Simulation summary

| Formula | Space group | System | Method | Remark | Conduction-band effective mass [m0] |
|---|---|---|---|---|---|
| ordered Mg<sub>0.5</sub>Cd<sub>0.5</sub>Te | P3m1 | under +3% shear between [1-100] and [0001] | LDA | - | 0.10 |
| ordered Zr<sub>0.5</sub>Ti<sub>0.5</sub>O<sub>2</sub> | P-4m2 | at 2.5 GPa | PBEsol | doubtful | 0.97 |
| ScInO<sub>3</sub> | R32 | +2% isotropic strain within the (0001) plane | PBEsol | - | 0.34 |
| CsInO<sub>2</sub> | P6<sub>3</sub>/mmc | at 8 GPa | PBE | - | 0.30 |
| ordered Ge<sub>0.5</sub>Sn<sub>0.5</sub>S | Pma2 | - | vdW-DF-cx | - | 0.32 |
| NbReS4 | - | sheet | r2SCAN | - | 0.85 |
| Cd<sub>3</sub>SSe<sub>2</sub> | R3 | biaxially strained by +3% in the (0001) plane, cell otherwise fixed | GLLB-SC | - | 0.11 |
| Ta<sub>2</sub>O<sub>5</sub> | Cmmm | - | r2SCAN+rVV10 | doubtful | 0.42 |
| MgSnZnO3 | P3m1 | - | PBEsol | - | 0.32 |
| W<sub>2</sub>MoO<sub>9</sub> | Cmmm | +3% uniaxial deformation along [001] | PBE | doubtful: the gap is so narrow that the bands may be inverted | 0.23 |
| CdScAlTe<sub>4</sub> | I-4 | - | LDA | - | 0.45 |
| Na2Bi2S3Te | Cm | +1.6% uniaxial strain along [100] | GLLB-SC | - | 0.28 |
| half-Heusler HfPtGe | - | - | PBE | doubtful | 0.26 |
| S | P3121 | - | r2SCAN+D3(BJ)-ATM | - | 1.37 |
| PbZnS<sub>2</sub> | P3m1 | - | LDA | - | 0.38 |
| Cs2Cu2TiSe4 | P42/mcm | at 1 GPa | PBEsol | - | 0.74 |
| AlInO<sub>3</sub> | R3c | - | PBEsol | - | 0.28 |
| ordered Ga<sub>0.5</sub>Al<sub>0.5</sub>N | P3m1 | - | revPBE+D3(BJ) | - | 0.25 |
| Pb<sub>2</sub>SnMg<sub>2</sub>S<sub>5</sub> | R3m | - | PBEsol | doubtful: the gap is so narrow that the bands may be inverted | 0.29 |
| GeBi2Te4 | - | sheet | rev-vdW-DF2 | - | 0.11 |
| LaZnPO | P4/nmm | +1% biaxial strain in the (100) plane | PBE | - | 0.26 |
| CsRbBa<sub>2</sub>Cl<sub>6</sub> | P4/mmm | - | PBEsol | - | 0.48 |
| HfZr<sub>2</sub>TiO<sub>8</sub> | I-42m | +1.5% uniaxial deformation along [110] | rev-vdW-DF2 | doubtful | 2.87 |
| NaBS<sub>2</sub> | P2<sub>1</sub>/c | +1.5% isotropic strain within the (001) plane | PBEsol | doubtful | 1.04 |